DFT results

substrate-free ZrO2 film 16 cation layers thick, cut parallel to the (110) plane of the monoclinic P21/c crystal, bare / LDA on r2SCAN+rVV10 geometries (remark: not checked against measurements) / E_surf (mean of both faces): 1.56 J/m² / energy difference E − E_m (m: bulk monoclinic P21/c phase): 235.2 meV per cation / absolute electrostatic potential energy difference between the vacuum regions on either side of the slab: 0.00 eV
free-standing (001) slab of polar orthorhombic (Pca21) Hf0.5Zr0.5O2 with 2 cation layers, polar axis c, Hf and Zr in alternate planes, with 2 H2O taken up on each face and 1 × (H⁺ taken off on the positive face and H⁺ added on the negative face) per 26 Å² cell / r2SCAN+rVV10 (remark: not checked against measurements) / E_surf (mean of both faces, relative to the crystal and free H2O at 0 K): -0.18 J/m² / energy with respect to the bulk monoclinic (P21/c) phase and isolated H2O at 0 K: -109.9 meV per cation / parent-crystal ΔE vs. bulk monoclinic (P21/c): 39.3 meV per cation
a free-standing (0001) film of 2 cation layers cut from wurtzite (P63mc) ZnO, 2×2 cell, with 2 × (F⁻ added on the positive face and H⁺ added on the negative face) per 36 Å² cell / one-shot HSE06 on r2SCAN+rVV10 orbitals and geometries (remark: not checked against measurements) / E_surf (mean of both faces, relative to the crystal and free HF at 0 K): 0.24 J/m² / total energy referenced to the bulk P63mc wurtzite crystal and isolated HF molecules (T = 0 K): 137.7 meV per cation
theta-Al2O3 (100) slab model (space group C2/m, 6 cation layers, no substrate), indexed on a 11.8 × 2.9 × 5.6 Å cell, at -2% biaxial strain, bare / LDA on r2SCAN+rVV10 geometries (remark: not checked against measurements) / E_surf (mean of both faces, relative to the equally strained crystal): 0.84 J/m² / energy relative to the bulk α (corundum, R-3c) phase without strain: 279.9 meV per cation / energy of the equally strained crystal that it was cut from relative to the bulk α (corundum, R-3c) phase without strain: 143.1 meV per cation / absolute electrostatic potential energy difference between the vacuum regions on either side of the slab: 0.00 eV
isolated slab with 5 metal-atom layers built from bulk P42/nmc HfO2 in the (101) orientation, indexed on a 3.6 × 3.6 × 5.2 Å cell, with 4 × (O replaced by 2 F) on each face per 45 Å² cell / one-shot HSE06 on r2SCAN+rVV10 orbitals and geometries (remark: not checked against measurements; it may have no barrier to the lower form; only metastable) / E_surf (mean of both faces, relative to the crystal and free HF and H2O at 0 K): -0.94 J/m² / total energy referenced to the monoclinic (P21/c) bulk crystal and isolated HF and H2O at T = 0 K: -105.3 meV per cation / oxygen-to-fluorine substitution energy of the bare film per O replaced by 2 F (reactant HF, byproduct H2O, negative if favorable): -1.491 eV / ionisation energy change ΔIE from the bare film (bulk band-edge reference, two-face average): 2.12 eV
(103)-oriented Al3Ta surface in No. 139, outer planes as cut: Ta/Al/Al/Al at depths of 0.0/0.6/1.1/1.7 Å, axes: 3.8 × 3.8 × 8.6 Å / rev-vdW-DF2 (remark: not checked against measurements) / E_surf (at mid-range chemical potentials): 3.01 J/m² / E_surf (Al-poor limit): 2.85 J/m² / E_surf (Al-rich limit): 3.17 J/m²
NiSi2 in Fm-3m, (100) surface, outer planes as cut: Si2/Ni/Si2/Ni at depths of 0.0/1.4/2.7/4.1 Å / optB88-vdW//rev-vdW-DF2 (remark: not checked against measurements; in this method the crystal is unstable against its neighbouring phases) / E_surf (at mid-range chemical potentials): 1.51 J/m²
(011)-oriented Rh2Si surface in No. 62, outer planes as cut: Rh2/Rh2/Si2/Si2 at depths of 0.0/0.9/1.1/2.1 Å, axes: 5.5 × 3.9 × 7.4 Å / r2SCAN+rVV10//rev-vdW-DF2 (remark: not checked against measurements) / E_surf: 2.75 J/m²
substrate-free alpha-Ga2O3 film (R-3c corundum) with (01-12) orientation and 8 layers of cations, indexed on a 5.0 × 5.0 × 13.4 Å cell, with 1 HF taken up on each face per 27 Å² cell / LDA on r2SCAN+rVV10 geometries (remark: not checked against measurements) / E_surf (mean of both faces, relative to the crystal and free HF at 0 K): 0.42 J/m² / energy relative to the bulk β (C2/m) phase and free HF at 0 K: 80.4 meV per cation / energy of the crystal that it was cut from relative to the bulk β (C2/m) phase: -6.1 meV per cation / mean HF uptake energy per molecule, relative to the adsorbate-free film (negative if downhill): -1.959 eV
NiSi in Pnma, (102) surface, outer planes as cut: Si/Ni/Si/Si at depths of 0.0/0.1/0.3/0.4 Å, axes: 5.2 × 3.4 × 5.6 Å / optB88-vdW//rev-vdW-DF2 (remark: not checked against measurements) / E_surf (at mid-range chemical potentials): 1.88 J/m²
free-standing (100) film of 6 cation layers cut from body-centred tetragonal (P42/mnm) GaN, indexed on a 5.5 × 5.5 × 3.2 Å cell, bare / PBEsol on r2SCAN+rVV10 geometries (remark: not checked against measurements) / E_surf (mean of both faces): 1.21 J/m² / E_rel (ref. bulk WZ, P63mc): 333.7 meV per cation / energy of the crystal that it was cut from relative to the bulk wurtzite (P63mc) phase: 114.1 meV per cation / absolute electrostatic potential energy difference between the vacuum regions on either side of the slab: 0.00 eV
9-cation-layer free-standing (210) slab of NaCl-type MgO (Fm-3m), bare / one-shot HSE06 on r2SCAN+rVV10 orbitals and geometries (remark: not checked against measurements) / E_surf (mean of both faces): 1.74 J/m² / energy relative to the bulk rock salt (Fm-3m) phase: 472.3 meV per cation